First-principles data

* La5AlO9 (space group R3, #146): WC E_f -3.43 eV/atom
* HfWVC3 (space group P3m1, #156): GGA-PBE E_f -0.43 eV/atom
* Nb3Ge (space group Pm-3m, #221): r2SCAN meta-GGA E_f -0.23 eV/atom
* NbHf7Si8 (space group Pmmm, #47): PET-OMAD-S (machine-learned potential) E_f -0.52 eV/atom